Relaxed structures from a DFT study of interstitial Ru at the 90° Shockley partial in Si (Fd-3m)

They can include metastable forms and reference structures, such as a clean host or a free molecule. Learned potentials proposed many of the starting structures, and made any amorphous part.

The defect in the dipole's cell (RuSi576, charge -2), relaxed in r2SCAN:
577
Lattice="18.8433 -18.9121 -0.0004 21.0148 18.9121 -0.0003 0 0 15.3992" pbc="T T T"
Si 16.455 -12.995 0.026
Si 23.086 -12.992 0.04
Si 18.668 -12.213 0.027
Si 25.258 -12.154 0.038
Si 11.958 -9.802 0.012
Si 7.472 -6.654 0.035
Si 9.703 -5.784 0.035
Si 31.781 -2.834 0.01
Si 30.864 3.542 0.014
Si 30.793 5.906 0.009
Si 33.006 6.733 0.019
Si 28.497 9.861 0.015
Si 15.15 12.18 0.022
Si 21.749 12.207 0.021
Si 17.328 13.003 0.018
Si 23.965 12.994 0.032
Si 21.008 -16.154 0.081
Si 16.554 -15.355 0.056
Si 9.692 -3.369 0.059
Si 5.061 -2.75 0.09
Si 25.59 -0.567 0.068
Si 31.465 -0.497 0.115
Si 37.931 -0.392 0.142
Si 35.359 2.758 0.061
Si 8.648 2.896 0.123
Si 4.341 3.567 0.089
Si 17.225 15.356 0.057
Si 23.864 15.355 0.069
Si 19.405 16.16 0.068
Si 4.734 -0.394 0.239
Si 2.477 0.4 0.161
Si 35.668 0.396 0.183
Si 9.088 0.617 0.525
Si 27.739 -0.55 0.926
Si 11.357 0.628 1.426
Si 15.743 -0.395 1.702
Si 13.146 -3.471 1.824
Si 15.447 -2.741 1.827
Si 28.735 -2.655 1.824
Si 22.303 -0.406 1.849
Si 18.004 0.392 1.775
Si 18.293 2.74 1.826
Si 25.005 2.707 1.838
Si 11.777 2.91 1.785
Si 27.348 3.396 1.804
Si 20.533 3.541 1.843
Si 13.992 3.597 1.808
Si 14.053 5.937 1.846
Si 15.326 -12.203 1.948
Si 21.946 -9.853 1.922
Si 15.297 -9.834 1.918
Si 28.516 -9.795 1.873
Si 17.525 -9.058 1.914
Si 10.817 -9.019 1.942
Si 24.142 -9.043 1.919
Si 30.711 -6.767 1.869
Si 17.551 -6.697 1.881
Si 24.171 -6.701 1.891
Si 10.825 -6.616 1.949
Si 13.083 -5.85 1.874
Si 19.778 -5.914 1.882
Si 26.377 -5.92 1.884
Si 32.879 -5.933 1.934
Si 19.879 -3.557 1.854
Si 26.545 -3.586 1.867
Si 22.106 -2.762 1.862
Si 24.515 0.385 1.878
Si 27.366 5.804 1.865
Si 20.639 5.901 1.872
Si 29.609 6.638 1.93
Si 16.26 6.705 1.867
Si 22.875 6.689 1.882
Si 9.687 6.801 1.863
Si 16.276 9.05 1.899
Si 29.61 9.038 1.941
Si 22.902 9.054 1.911
Si 11.895 9.826 1.868
Si 25.134 9.839 1.919
Si 18.474 9.854 1.908
Si 18.43 12.209 1.939
Si 20.631 12.999 1.949
Si 17.692 -16.147 1.991
Si 19.889 -15.356 1.997
Si 13.103 -12.997 1.953
Si 19.785 -13 1.959
Si 21.982 -12.206 1.959
Si 6.315 -5.887 1.966
Si 32.79 -3.591 1.988
Si 6.24 -3.515 2.003
Si 34.947 -2.765 1.984
Si 8.461 -2.649 2.019
Ru 29.778 -0.425 2.007
Si 31.978 2.696 1.966
Si 5.439 2.766 2.025
Si 34.196 3.544 1.977
Si 7.568 3.659 2.036
Si 7.509 5.991 1.968
Si 25.104 12.211 1.951
Si 20.524 15.355 1.985
Si 22.723 16.147 1.999
Si 1.404 -0.404 2.076
Si 34.493 -0.433 2.072
Si 39.012 0.405 2.056
Si 5.802 0.418 2.191
Si 32.191 0.353 2.165
Si 8.083 -0.312 2.383
Si 12.375 -0.303 3.422
Si 28.016 0.258 3.516
Si 14.668 0.406 3.603
Si 25.423 -2.76 3.746
Si 12.022 -2.644 3.74
Si 19.038 -0.404 3.73
Si 25.71 -0.406 3.711
Si 15.001 2.75 3.725
Si 10.777 3.76 3.736
Si 18.635 -9.85 3.844
Si 25.22 -9.837 3.847
Si 20.848 -9.059 3.841
Si 27.416 -9.065 3.808
Si 14.165 -9.049 3.839
Si 27.409 -6.752 3.802
Si 14.192 -6.669 3.805
Si 20.877 -6.701 3.809
Si 29.61 -6.034 3.784
Si 16.444 -5.906 3.8
Si 23.089 -5.9 3.805
Si 29.588 -3.73 3.754
Si 16.54 -3.544 3.763
Si 23.203 -3.547 3.774
Si 18.797 -2.759 3.774
Si 21.271 0.404 3.768
Si 28.396 2.608 3.772
Si 21.617 2.749 3.767
Si 17.226 3.536 3.753
Si 23.894 3.527 3.764
Si 17.328 5.893 3.787
Si 23.984 5.893 3.801
Si 10.781 6.065 3.776
Si 26.245 6.648 3.793
Si 13 6.747 3.775
Si 19.545 6.694 3.799
Si 26.262 9.036 3.834
Si 12.995 9.068 3.791
Si 19.571 9.053 3.828
Si 21.788 9.843 3.839
Si 15.189 9.852 3.82
Si 15.144 12.192 3.848
Si 21.005 -16.159 3.929
Si 16.547 -15.359 3.908
Si 16.454 -12.997 3.877
Si 23.081 -13.001 3.89
Si 18.668 -12.21 3.878
Si 25.253 -12.168 3.888
Si 11.928 -9.849 3.866
Si 7.472 -6.656 3.886
Si 9.702 -5.786 3.886
Si 9.693 -3.371 3.909
Si 31.708 -2.855 3.948
Si 5.061 -2.751 3.939
Si 35.35 2.752 3.905
Si 30.715 3.383 3.863
Si 4.338 3.56 3.939
Si 30.715 5.795 3.864
Si 32.946 6.665 3.873
Si 28.495 9.858 3.865
Si 21.749 12.205 3.869
Si 17.325 13.006 3.865
Si 23.965 12.993 3.879
Si 17.22 15.36 3.901
Si 23.865 15.353 3.916
Si 19.4 16.159 3.908
Si 37.896 -0.397 3.957
Si 2.475 0.396 4.01
Si 35.612 0.383 3.969
Si 8.651 2.897 3.973
Si 4.733 -0.396 4.09
Si 30.949 -0.629 4.158
Si 9.094 0.619 4.375
Si 11.362 0.629 5.278
Si 28.868 -0.639 5.481
Si 15.728 -0.397 5.564
Si 17.982 0.393 5.646
Si 24.644 0.393 5.646
Si 11.78 2.911 5.636
Si 28.519 -9.804 5.727
Si 30.721 -6.779 5.708
Si 17.554 -6.696 5.729
Si 24.143 -6.716 5.736
Si 13.079 -5.855 5.725
Si 19.787 -5.907 5.729
Si 26.341 -5.949 5.719
Si 26.383 -3.619 5.696
Si 13.142 -3.474 5.676
Si 19.897 -3.548 5.698
Si 28.582 -2.931 5.681
Si 15.44 -2.743 5.682
Si 22.134 -2.746 5.696
Si 22.389 -0.392 5.664
Si 18.291 2.74 5.678
Si 24.973 2.739 5.702
Si 20.532 3.543 5.696
Si 27.27 3.481 5.684
Si 13.996 3.597 5.659
Si 14.055 5.937 5.696
Si 20.638 5.903 5.723
Si 27.335 5.858 5.733
Si 16.262 6.705 5.713
Si 22.875 6.688 5.73
Si 9.688 6.794 5.717
Si 16.276 9.051 5.739
Si 11.899 9.816 5.717
Si 17.69 -16.15 5.835
Si 19.887 -15.359 5.845
Si 13.086 -13.026 5.8
Si 19.783 -13.004 5.808
Si 15.312 -12.215 5.794
Si 21.979 -12.21 5.808
Si 21.938 -9.858 5.771
Si 15.291 -9.844 5.767
Si 17.522 -9.06 5.763
Si 24.131 -9.055 5.767
Si 10.81 -9.026 5.792
Si 10.822 -6.621 5.799
Si 32.899 -5.971 5.787
Si 6.315 -5.887 5.815
Si 32.831 -3.638 5.829
Si 34.96 -2.748 5.828
Si 31.933 2.66 5.805
Si 34.162 3.512 5.817
Si 7.51 5.988 5.819
Si 29.595 6.626 5.784
Si 29.607 9.03 5.791
Si 22.902 9.052 5.759
Si 25.134 9.836 5.763
Si 18.476 9.85 5.756
Si 18.43 12.206 5.783
Si 25.105 12.209 5.797
Si 20.63 12.997 5.796
Si 20.523 15.355 5.827
Si 22.721 16.146 5.844
Si 6.242 -3.516 5.852
Si 8.463 -2.649 5.868
Si 1.388 -0.407 5.915
Si 34.521 -0.404 5.907
Si 32.186 0.291 5.947
Si 38.984 0.398 5.882
Si 5.441 2.764 5.873
Si 7.569 3.658 5.885
Si 5.807 0.418 6.037
Si 8.085 -0.312 6.23
Si 12.373 -0.303 7.279
Si 27.931 0.308 7.413
Si 14.666 0.407 7.465
Si 27.414 -6.736 7.643
Si 29.633 -6.059 7.635
Si 16.448 -5.905 7.649
Si 29.63 -3.759 7.602
Si 16.549 -3.541 7.611
Si 23.186 -3.54 7.635
Si 18.811 -2.756 7.621
Si 25.402 -2.755 7.621
Si 12.021 -2.645 7.592
Si 19.077 -0.404 7.571
Si 25.677 -0.403 7.571
Si 21.332 0.401 7.597
Si 28.375 2.648 7.606
Si 15.003 2.751 7.579
Si 21.615 2.752 7.624
Si 17.231 3.536 7.608
Si 23.877 3.54 7.631
Si 10.776 3.757 7.587
Si 17.33 5.894 7.637
Si 10.782 6.061 7.63
Si 13 6.744 7.626
Si 12.997 9.065 7.643
Si 16.454 -12.995 7.723
Si 23.084 -12.998 7.738
Si 18.668 -12.208 7.725
Si 25.256 -12.164 7.738
Si 11.927 -9.853 7.714
Si 18.635 -9.848 7.693
Si 25.223 -9.831 7.696
Si 14.166 -9.051 7.687
Si 20.848 -9.056 7.691
Si 27.418 -9.054 7.654
Si 7.471 -6.655 7.736
Si 14.194 -6.67 7.653
Si 20.877 -6.697 7.66
Si 23.088 -5.896 7.658
Si 9.701 -5.785 7.735
Si 35.351 2.753 7.746
Si 30.719 3.368 7.717
Si 30.713 5.787 7.716
Si 23.977 5.904 7.659
Si 19.548 6.691 7.653
Si 26.228 6.681 7.659
Si 32.945 6.659 7.721
Si 19.572 9.05 7.678
Si 26.254 9.058 7.693
Si 15.197 9.832 7.672
Si 21.79 9.839 7.69
Si 28.493 9.859 7.715
Si 15.158 12.164 7.699
Si 21.75 12.201 7.716
Si 17.331 13.003 7.71
Si 23.966 12.99 7.727
Si 17.231 15.358 7.74
Si 21.009 -16.157 7.775
Si 16.549 -15.356 7.751
Si 9.691 -3.37 7.759
Si 31.756 -2.878 7.765
Si 5.062 -2.751 7.786
Si 37.911 -0.398 7.807
Si 2.478 0.397 7.843
Si 35.639 0.39 7.816
Si 8.649 2.896 7.823
Si 4.341 3.563 7.787
Si 23.867 15.351 7.762
Si 19.409 16.158 7.756
Si 4.734 -0.396 7.931
Si 31.274 -0.589 8.038
Si 9.086 0.618 8.226
Si 11.353 0.628 9.129
Si 29.065 -0.608 9.177
Si 15.755 -0.395 9.413
Si 26.435 -3.586 9.545
Si 13.148 -3.471 9.524
Si 28.651 -2.894 9.512
Si 15.45 -2.74 9.53
Si 22.403 -0.391 9.53
Si 18.024 0.39 9.497
Si 24.654 0.4 9.524
Si 18.299 2.741 9.535
Si 11.778 2.909 9.487
Si 27.279 3.494 9.534
Si 13.993 3.599 9.509
Si 14.054 5.938 9.548
Si 13.096 -13.015 9.648
Si 15.321 -12.209 9.643
Si 15.295 -9.839 9.616
Si 21.948 -9.847 9.62
Si 28.518 -9.796 9.576
Si 17.525 -9.056 9.613
Si 10.815 -9.021 9.64
Si 24.143 -9.039 9.616
Si 30.728 -6.783 9.571
Si 17.557 -6.693 9.58
Si 24.163 -6.695 9.586
Si 10.825 -6.617 9.647
Si 32.913 -5.988 9.628
Si 13.083 -5.851 9.573
Si 19.789 -5.904 9.582
Si 26.369 -5.925 9.569
Si 19.895 -3.545 9.554
Si 22.129 -2.741 9.559
Si 24.981 2.745 9.556
Si 20.542 3.537 9.56
Si 20.641 5.899 9.58
Si 27.341 5.87 9.58
Si 29.601 6.634 9.633
Si 16.264 6.7 9.565
Si 22.877 6.684 9.595
Si 9.686 6.8 9.566
Si 16.281 9.043 9.593
Si 29.61 9.038 9.639
Si 22.901 9.052 9.617
Si 11.901 9.813 9.572
Si 18.478 9.85 9.604
Si 25.13 9.844 9.625
Si 18.436 12.205 9.63
Si 20.636 12.996 9.644
Si 17.701 -16.144 9.678
Si 19.896 -15.352 9.69
Si 19.79 -12.996 9.654
Si 21.986 -12.201 9.656
Si 6.312 -5.884 9.664
Si 32.856 -3.659 9.664
Si 6.237 -3.513 9.702
Si 34.985 -2.763 9.676
Si 8.459 -2.647 9.718
Si 39.023 0.407 9.717
Si 31.965 2.662 9.663
Si 5.438 2.765 9.724
Si 34.186 3.525 9.665
Si 7.567 3.658 9.735
Si 7.509 5.989 9.669
Si 25.101 12.215 9.653
Si 20.533 15.353 9.674
Si 22.729 16.146 9.692
Si 1.411 -0.405 9.756
Si 34.629 -0.409 9.785
Si 32.35 0.311 9.888
Si 5.796 0.417 9.888
Si 8.077 -0.311 10.082
Si 12.373 -0.303 11.122
Si 28.088 0.33 11.163
Si 14.666 0.407 11.303
Si 12.022 -2.644 11.439
Si 19.108 -0.404 11.438
Si 25.801 -0.403 11.399
Si 28.425 2.671 11.433
Si 15.001 2.751 11.426
Si 10.775 3.76 11.436
Si 18.644 -9.84 11.541
Si 25.227 -9.825 11.546
Si 14.172 -9.043 11.536
Si 20.857 -9.049 11.54
Si 27.421 -9.042 11.505
Si 14.198 -6.663 11.502
Si 20.887 -6.691 11.51
Si 27.421 -6.72 11.501
Si 29.638 -6.032 11.488
Si 16.451 -5.9 11.499
Si 23.102 -5.887 11.509
Si 29.648 -3.724 11.468
Si 16.552 -3.538 11.462
Si 23.209 -3.531 11.483
Si 18.814 -2.754 11.476
Si 25.433 -2.742 11.469
Si 21.379 0.391 11.482
Si 21.638 2.745 11.488
Si 17.226 3.538 11.457
Si 23.911 3.519 11.508
Si 17.327 5.896 11.49
Si 23.99 5.89 11.521
Si 10.781 6.064 11.478
Si 12.999 6.747 11.478
Si 19.545 6.695 11.503
Si 26.242 6.67 11.52
Si 12.998 9.068 11.5
Si 19.57 9.055 11.53
Si 26.26 9.053 11.546
Si 15.2 9.832 11.521
Si 21.787 9.845 11.543
Si 21.006 -16.155 11.627
Si 16.573 -15.343 11.598
Si 16.469 -12.984 11.571
Si 23.084 -12.995 11.588
Si 18.68 -12.199 11.574
Si 25.256 -12.159 11.587
Si 11.934 -9.84 11.562
Si 7.471 -6.649 11.583
Si 9.702 -5.782 11.583
Si 9.692 -3.367 11.607
Si 31.809 -2.914 11.607
Si 5.059 -2.75 11.64
Si 35.384 2.768 11.592
Si 30.753 3.399 11.563
Si 4.339 3.564 11.638
Si 30.731 5.811 11.563
Si 32.961 6.675 11.569
Si 28.495 9.867 11.562
Si 15.166 12.163 11.551
Si 21.748 12.207 11.57
Si 17.341 12.996 11.561
Si 23.963 12.995 11.582
Si 17.248 15.348 11.592
Si 23.863 15.356 11.618
Si 19.423 16.156 11.603
Si 37.985 -0.392 11.651
Si 2.467 0.397 11.705
Si 35.754 0.414 11.658
Si 8.648 2.897 11.674
Si 4.727 -0.394 11.787
Si 31.428 -0.62 11.872
Si 9.088 0.618 12.074
Si 29.26 -0.583 12.922
Si 11.356 0.628 12.975
Si 15.74 -0.395 13.253
Si 17.999 0.393 13.33
Si 11.777 2.909 13.335
Si 28.52 -9.792 13.425
Si 30.725 -6.761 13.428
Si 17.563 -6.688 13.427
Si 24.172 -6.686 13.44
Si 19.795 -5.903 13.431
Si 26.378 -5.894 13.425
Si 13.085 -5.847 13.422
Si 13.146 -3.469 13.372
Si 19.908 -3.543 13.402
Si 26.445 -3.546 13.413
Si 28.667 -2.829 13.379
Si 15.445 -2.74 13.377
Si 22.15 -2.749 13.413
Si 22.507 -0.404 13.403
Si 24.826 0.368 13.42
Si 18.294 2.741 13.379
Si 25.048 2.727 13.435
Si 20.534 3.543 13.401
Si 27.349 3.468 13.393
Si 13.992 3.598 13.358
Si 14.053 5.937 13.398
Si 20.638 5.903 13.426
Si 27.367 5.852 13.437
Si 16.26 6.707 13.418
Si 22.875 6.69 13.439
Si 9.687 6.803 13.414
Si 11.899 9.831 13.423
Si 17.697 -16.144 13.538
Si 19.893 -15.353 13.545
Si 13.119 -12.989 13.495
Si 19.789 -12.996 13.507
Si 15.339 -12.194 13.49
Si 21.987 -12.199 13.507
Si 15.305 -9.826 13.464
Si 21.951 -9.845 13.471
Si 10.82 -9.01 13.488
Si 17.533 -9.05 13.461
Si 24.148 -9.032 13.466
Si 10.826 -6.611 13.495
Si 32.921 -5.992 13.482
Si 6.314 -5.886 13.515
Si 32.873 -3.669 13.526
Si 34.999 -2.765 13.519
Si 32.015 2.71 13.497
Si 34.224 3.553 13.508
Si 7.51 5.993 13.519
Si 29.618 6.656 13.481
Si 16.276 9.052 13.45
Si 22.901 9.055 13.464
Si 29.615 9.052 13.484
Si 25.134 9.84 13.475
Si 18.475 9.852 13.458
Si 18.432 12.207 13.49
Si 25.103 12.213 13.503
Si 20.631 13 13.5
Si 20.523 15.358 13.536
Si 6.239 -3.514 13.553
Si 8.461 -2.648 13.568
Si 1.401 -0.402 13.628
Si 34.743 -0.4 13.597
Si 32.533 0.377 13.648
Si 39.007 0.405 13.606
Si 5.438 2.767 13.574
Si 7.567 3.661 13.585
Si 22.722 16.149 13.55
Si 5.799 0.419 13.738
Si 8.08 -0.311 13.931
Si 12.372 -0.303 14.971
Si 29.282 0.492 14.992
Si 14.665 0.407 15.152
Si 29.637 -5.986 15.342
Si 16.458 -5.893 15.347
Si 29.639 -3.669 15.334
Si 23.149 -3.609 15.347
Si 16.553 -3.534 15.308
Si 18.812 -2.753 15.318
Si 12.021 -2.645 15.289
Si 19.082 -0.403 15.255
Si 21.339 0.398 15.28
Si 15.001 2.75 15.275
Si 21.629 2.749 15.32
Si 28.64 2.746 15.259
Si 17.225 3.538 15.304
Si 23.897 3.528 15.333
Si 10.775 3.759 15.285
Si 17.327 5.896 15.338
Si 10.78 6.064 15.326
Si 12.998 6.747 15.326
Si 12.995 9.069 15.346
Si 18.63 -9.856 15.393
Si 25.231 -9.819 15.396
Si 20.841 -9.073 15.392
Si 14.19 -9.02 15.386
Si 27.426 -9.032 15.351
Si 20.861 -6.723 15.362
Si 27.429 -6.709 15.351
Si 14.207 -6.648 15.352
Si 23.068 -5.943 15.366
Si 25.36 -2.881 15.376
Si 23.988 5.894 15.356
Si 19.544 6.696 15.351
Si 26.245 6.657 15.363
Si 26.264 9.043 15.394
Si 19.57 9.055 15.38
Si 15.192 9.845 15.381
Si 21.787 9.845 15.39
